First-principles data

Formula; Space group; Case; Functional; Remark; Result
OH-terminated α-cristobalite SiO2(101) with 4.9 single Si-OH groups per nm²; -; band of the symmetric C-H stretch of CH3 bonded to C (2 modes per cell) at the reacting site after the step O-SiMe3* + AlMe2(OiPr) → O-AlMe(OiPr)* + SiMe4 (earlier: SiMe3(NMe2) binds at O-H and loses NMe2 as HNMe2), A_cell = 1.6 nm²; r²SCAN+rVV10; "not checked against measurements; the product may have lower forms"; out-of-plane IR intensity per cell 8.5 km/mol
diamond-cubic Ge; No. 227; Co_{i}, q = +1, 2 unpaired spins; HSE06; -; "interatomic separation r(Co-Ge) for the 3 Ge atoms closest to Co 2.53 Å; harmonic cobalt–germanium stretch constant for the 3 closest germanium atoms 2.3 eV/Å²; 4th shortest Co–Ge interatomic distance 2.54 Å; Co–Ge stretching force constant for the 4th nearest Ge atom 2.3 eV/Å²; cobalt–germanium separation for the 5th to 10th closest neighbouring germanium atoms 2.86 Å; Co–Ge stretching force constant for the 5th to 10th nearest Ge atoms 1.0 eV/Å²"
wurtzite AlN; P63mc; B on Al's site next to a vacancy of N, charge 0, spin 1/2, about Cs symmetry, nucleus: B with 3 N at 1.60 to 1.62 Å, part of the defect and with the most spin; HSE06; in a test radical the isotropic part was over 25% off the all-electron value; "smallest-magnitude ¹¹B A-tensor principal component 173 MHz; boron-11 HFC principal value (second largest in magnitude) 174 MHz; largest-magnitude principal value of the ¹¹B hyperfine tensor 265 MHz; part of the ¹¹B hyperfine constant a_iso due to core-electron spin polarization -39.1 MHz"
amorphous InGaZnO4 with 6.9 OH per nm²; -; "reaction O-SiHCl2* + H2O → O-SiHCl(OH)* + HCl (co-reactant's ligand exchange; following O-H* + SiHCl3 → O-SiHCl2* + HCl; the grafted Si is bonded to one O of the surface), 1.16 nm² cell"; transition-state theory on r²SCAN+rVV10; "this method missed its lab check on barriers; a higher saddle may lie on the way; a lower path may exist; one patch of a glass that a learned potential made"; "log10(rate/s⁻¹) per free site from the gas at 1 Torr, 100 °C -3.8; log10(rate/s⁻¹) per free site from the gas at 1 Torr, 200 °C -2.8; log10(rate/s⁻¹) per free site from the gas at 1 Torr, 300 °C -2.2; log10(rate/s⁻¹) per free site from the gas at 1 Torr, 400 °C -1.7; log10 of the rate coefficient in s⁻¹ for crossing the barrier out of the adsorbed state at 100 °C -2.4; log10 of the rate coefficient in s⁻¹ for crossing the barrier out of the adsorbed state at 200 °C 0.6"
reaction Rh(hfac)(CO)2* → Rh(CO)2* + hfac* on Rh(111) precovered with 7.6 H per nm²; -; 1.57 nm² cell, hfac: hexafluoroacetylacetonate; optB88-vdW//rev-vdW-DF2; "the same calculation in rev-vdW-DF2 missed its lab check on clean surfaces' barriers; the barrier may be too high, as the path starts above the reactants' lowest state"; "forward activation barrier from the adsorbed reactant 0.89 eV; E_TS − E(gas-phase reactant) -2.21 eV; change in apparent activation energy relative to the clean surface, both measured from the gas phase 0.30 eV"
Mg diffusion along the Cu(111)/Al-terminated α-Al2O3(0001) coincidence interface; -; 13:4 heterointerface supercell, azimuthal angle 13.9°, misfit strain of -4.2% and -4.2% accommodated in Al2O3; PBEsol; "the same calculation in r2SCAN missed its lab check; an idealized interface; metastable, as the host can rebuild around the defect; the cell's two interfaces act on each other across the thin layer"; energy change on segregation from the lowest-energy site in bulk Cu (negative if energetically favourable) -2.11 eV
InP; No. 216; P primary knock-on atom (PKA), 15.7 eV PKA bonded to 4 In, 144-atom supercell, 0 K, recoil along [-0.08 -1 -0.75], 33° from the direction to a bonded neighbor, impact parameter 0.7 Å relative to the P atom 4.1 Å ahead, single trajectory; RPBE on r²SCAN geometries; not checked against measurements; highest potential energy of any trajectory frame, referenced to the ideal crystal 11.78 eV
CH3CH2OH* → CH3CHOH* + H* step on the (0001) facet of Ru precovered with 1.3 hfac per nm²; -; 1.59 nm² cell, hfac: hexafluoroacetylacetonate; harmonic transition-state theory on rev-vdW-DF2; this method missed its lab check on clean surfaces' barriers; "log10 of the forward rate constant in s⁻¹ at 200 °C 5.0; log10 of the forward rate constant in s⁻¹ at 300 °C 6.3; log10 of the forward rate constant in s⁻¹ at 400 °C 7.3; base-10 logarithm of the per-site reverse rate constant in s⁻¹ at 300 °C and unit coverages 6.4"
amorphous In-Ga mixed oxide with a molar In-to-Ga ratio of 2:1; -; "O atom (bonded to 3 In; 3.47 Å from the defect) at an O vacancy (charge 0; the missing O was bonded to 2 In and 1 Ga; nearest metals In at 1.9 Å, In at 2.1 Å, Ga at 2.2 Å, In at 3.6 Å and In at 3.6 Å)"; HSE06 on r²SCAN geometries; "such values missed their lab check; a learned potential made the glass; it may ionize in a larger cell"; nuclear quadrupole coupling constant C_Q of ¹⁷O 4.49 MHz
the reaction HI* → H* + I* on Si-terminated TaSi2(10-12) precovered with 7.9 Si per nm²; -; 1.53 nm² cell; harmonic transition-state theory on RPBE//rev-vdW-DF2; -; log10 of the reaction probability per incident gas molecule at 300 °C -4.8
Ir; No. 225; (11 9 -1) face, unreconstructed (110) vicinal; RPBE on rescaled PBEsol geometries; not checked against measurements; work function Φ 4.80 eV
beta-Si3N4; -; Mg_{Si}-O_{i}, charge -1, spin 1/2, about Cs symmetry, nucleus: N with 3 Si at 1.74 Å, 2.97 Å from the atom with the most spin; DD-PBE0 on HSE06 geometries; -; "isotropic hyperfine parameter A_iso of ¹⁴N 0.62 MHz; dipolar hyperfine coupling T of ¹⁴N (A∥ = A_iso + 2T) 0.94 MHz; e²Qq/h (¹⁴N) -2.44 MHz; atomic spin population (Voronoi partitioning) 0.014 electrons"
F transfer from adsorbed SiH2F to the Ni/Si-terminated NiSi(010) surface (unit cell with b < a < c) to give SiH2* and F*; -; -; r²SCAN+rVV10//rev-vdW-DF2; "not checked against measurements; a bond is so stretched that an adsorbate may be little more than its pieces"; reaction energy with each species adsorbed separately -0.68 eV
amorphous In-Ga-Zn-O (In:Ga:Zn = 10:1:1); -; "O atom (bonded to 2 In and 1 Ga; 2.94 Å from the defect) at interstitial H (charge -1; as a hydroxyl; nearest metals Ga at 2.7 Å, Zn at 2.7 Å, In at 2.8 Å, In at 3.0 Å and In at 3.2 Å)"; HSE06 on r²SCAN geometries; "such values missed their lab check; a learned potential made the glass; it may ionize in a larger cell; metals trap two of the electrons, and in HSE06 such forms are almost never as stable as charge +1; includes a lasting rearrangement of the glass"; nuclear quadrupole coupling constant C_Q of ¹⁷O 5.34 MHz
amorphous Ga2O3; -; "Ga atom (bonded to 5 O; 2.87 Å from the defect) at an O vacancy holding one H (charge +1; as H on metal; the missing O was bonded to 3 Ga; nearest metals Ga at 1.7 Å, Ga at 1.9 Å, Ga at 2.8 Å, Ga at 2.9 Å and Ga at 3.2 Å)"; r2SCAN; "not checked against measurements; a learned potential made the glass; without the cell's charged background, about 0.2 eV higher per unit of positive charge; with the core hole its sign may differ"; "initial-state Ga 1s core-level binding energy shift relative to the Ga average in the defect-free film -0.14 eV; initial-state gallium 1s core-electron binding energy minus that of the same atom without the defect -0.01 eV"
Si(111)–OH at 100% coverage of the Si atop sites; -; band of the O-H stretch of OH bonded to Hf and Si (2 modes per cell) at the reacting site after the step O-H* + HfCl4 → O-HfCl3* + HCl, A_cell = 1.2 nm²; PBEsol; "not checked against measurements; an idealized termination; the product may have lower forms; rough, from few k-points"; integrated IR absorption intensity per cell, summed over both in-plane polarisations 110 km/mol
4H-SiC; P63mc; P on Si's site next to interstitial N, in its lowest form at each charge; r2SCAN; "the pair may not be bound; not checked against measurements"; "defect relaxation volume in charge state +2 at E_F = E_VBM 8.5 Å3; ΔV_rel (q = +2, E_F = E_C) 9.2 Å3; change in formation energy per unit tensile biaxial strain in the (001) plane for charge state +2 with the Fermi level at the valence band maximum -312 meV/%; lowest slope of formation energy vs. tensile strain among defect orientations, uniaxial stress along [100], charge +2, Fermi level at the valence band maximum -194 meV/%; max. dE_f/dε over orientations (uniaxial stress ∥ [100], tensile ε > 0, q = +2, E_F = E_VBM) -30 meV/%"
HCl(ads) on Cl-precovered Mo(321) with an Cl areal density of 7.2 × 10^14 cm⁻²; -; lateral cell area: 1.11 nm²; rev-vdW-DF2; -; "net atoms-in-molecules (AIM) charge of the adsorbate -0.01 e; ΔΦ_ads -0.01 eV; highest harmonic vibrational frequency of the adsorbate 2755 cm⁻¹"
the reaction SiH3Cl* → SiH2Cl* + H* on Si-terminated NiSi2(111) precovered with 1.7 PF3 per nm²; -; 1.15 nm² cell; rev-vdW-DF2; this method missed its lab check on clean surfaces' barriers; "forward activation barrier from the adsorbed reactant 0.65 eV; E_TS − E(gas-phase reactant) 0.33 eV; change in apparent activation energy relative to the clean surface, both measured from the gas phase 0.10 eV"
Al2SiO5 on GaN(0001); -; "Al atom (bonded to 5 O at 1.75 to 1.96 Å; bonded to the added O; 2.8 Å into the amorphous Al2SiO5 from the interface at the Ga face (0001) of GaN) at a Ga dangling bond (backed by three N) with added OH (charge 0; 0.2 Å into the amorphous Al2SiO5 from the interface at the Ga face (0001) of GaN) in a stack"; r²SCAN ΔSCF on HSE06 geometries; "atoms' shifts narrowly missed their lab check; one small model of the interface; the frozen core made Al's shifts 12% off in test molecules"; Al 2p chemical shift relative to the same atom in the absence of the defect 0.38 eV
monoclinic HfO2; No. 14; Nb_{Hf}-Sr_{Hf}, charge-state-specific ground-state geometry; r2SCAN; "the supercell may bias an open shell's anisotropy; not checked against measurements"; "change in formation energy per unit tensile biaxial strain in the (001) plane for charge state -2 with the Fermi level at the valence band maximum -294 meV/%; linear coefficient of E_f(ε) for uniaxial stress in the [100] direction, ε > 0 in tension, charge state -2, ε_F at the VBM -157 meV/%"
perovskite CaTiO3 with 1 Mg for Ca in 8 formula units; -; stress-free, space group Pm, pseudocubic axes a ≤ b ≤ c; r²SCAN+rVV10; "not checked against measurements; the perovskite cell's tilts and polarity may come from its cation order"; "avg. ∠M–X–M (X = anion linking MX₆ octahedra) 151.8 degrees; maximum deviation of the cell angles from 90° 1.1 degrees"
ordered In0.5Al0.5P; No. 115; B_{In}; HSE06; -; single stable charge state of the dopant 0.00 e
(111) face of bare nickel; -; ordered monolayer of the phosphonic acid C12H11O3P (R-PO(OH)2 → RPO3H* + ½ H2, R = biphenyl-4-yl), 4.81 molecules/nm², 2 per cell; BEEF-vdW on rev-vdW-DF2 geometries; "not checked against measurements; uncertain by about 0.2 μB"; spin moment of the ferromagnetic slab after coating minus that before 0.2 μB per molecule
MgZnO2 (Pmc21) with Si replacing 6.25% of the Zn atoms, i.e. 1.3×10²¹ Si atoms per cm³; -; ordered alloy, periodically repeated neutral dopants, lattice constants fixed at the undoped r2SCAN values, no SOC; LAK on r²SCAN geometries; not checked against measurements; "Fermi-surface band velocity as a fraction of the undoped band's, corrected for folding by the dopant superlattice 0.98; Bloch spectral weight of the unfolded band at the Fermi level E_F 94 %; Si character of the band at the Fermi surface 0.9 %; band weight on replaced host atom (undoped, at FS) 1.9 %"
amorphous Al2O3 on amorphous InGa3Zn2O8; -; "O atom (bonded to 1 Ga at 1.82 Å, 1 Zn at 1.98 Å and 1 In at 2.08 Å; 1.6 Å from the defect's centre; 3.0 Å into the amorphous InGa3Zn2O8 from the interface) at interstitial H (charge +1; 1.6 Å into the amorphous InGa3Zn2O8 from the interface) in a stack"; r²SCAN ΔSCF on HSE06 geometries; "atoms' shifts narrowly missed their lab check; one small model of the interface"; O 1s chemical shift relative to the same atom in the absence of the defect 0.55 eV
Al(CH3CH(CH2)CH3)3 adsorbed on Al/Sc-terminated Al3Sc(111) precovered with 2.5 CH3CH(CH2)CH3 per nm²; -; lateral cell area: 2.03 nm²; optB88-vdW//rev-vdW-DF2; the same calculation in rev-vdW-DF2 missed its lab check on clean surfaces; "adsorption energy ΔE_ads (exothermic negative) -1.49 eV; ΔΔE_ads vs. clean surface (positive = weaker binding) 0.19 eV"
O interstitial in amorphous In-Ga-Zn-O (In:Ga:Zn = 2:1:2); -; at a site where it rests at charge 0 as a peroxide ion, with O bonded to Ga at 1.97 Å, In at 2.24 Å, and O bonded to Zn at 1.98 Å, Zn at 2.00 Å, Zn at 2.43 Å, Fermi level at the conduction band minimum, against ½O2; DD-PBE0; "a learned potential made the glass; not checked against measurements, and a related check on crystals missed; one site in one model; a lower form exists"; ΔE_f (charge -2) -1.58 eV
substitutional Cu on the Ta site in amorphous TaB2; -; site-averaged; PBEsol on r²SCAN geometries; "not checked against measurements; a learned potential made the glass; some hops differ from the host atom's; only 2 sites gave a value; sites were chosen for an easy hop of the host's atom"; impurity–vacancy binding energy with a neighboring V_Ta (positive values mean attraction) -0.02 eV
Si0.5Ge0.5(100) with every Si–Ge dimer saturated by OH (on Si) and H (on Ge), adjacent dimers in a row oppositely oriented; -; "surface Si atom (bonded to O, Si and Ge, and to C of the adsorbate; 1.5 Å below the adsorbate-free surface's top heavy atom) beside reacted hexafluorobutadiene (inserted into a surface Ge-Si bond), adsorbed at an areal density of 0.82/nm²"; r²SCAN+rVV10; "one random arrangement of the alloy; other products may be lower"; "Si–O bond length 1.65 Å; d(Si–Si) 2.35 Å; Si–Ge bond length 2.40 Å; d(Si–C_ads) 1.98 Å"
amorphous Ga-Zn mixed oxide with a molar Ga-to-Zn ratio of 1:2; -; "Zn atom (with a share of the trapped electrons; neighbours O at 1.96, 2.04 and 2.10 Å; nearest metal Ga at 2.44 Å; 3.69 Å from the defect) at interstitial H (charge -1; as a hydroxyl; nearest metals Ga at 2.4 Å, Zn at 2.5 Å, Zn at 2.5 Å, Zn at 2.7 Å and Zn at 2.7 Å)"; LAK ΔSCF on r²SCAN geometries; "not checked against measurements; a learned potential made the glass; metals trap two of the electrons, and in HSE06 such forms are almost never as stable as charge +1; includes a lasting rearrangement of the glass; without the cell's charged background, about 0.2 eV higher per unit of positive charge"; zinc 2p core-level binding energy minus its mean value in the film without defects 0.20 eV
the reaction Si3H8* → SiH3SiH2SiH2* + H* on Si-terminated CoSi2(111) precovered with 2.7 Me-amd per nm²; -; 1.49 nm² cell, Me-amd: N,N'-dimethylacetamidinate; harmonic transition-state theory on rev-vdW-DF2; "this method missed its lab check on clean surfaces' barriers; the layer has a lower arrangement that the search missed"; "log10 of the forward rate constant in s⁻¹ at 200 °C 4.4; log10 of the forward rate constant in s⁻¹ at 300 °C 5.6; log10 of the forward rate constant in s⁻¹ at 400 °C 6.5; log10 of the unblocked reaction probability per gas-surface encounter at 300 °C (no blocking by the layer) -7.1"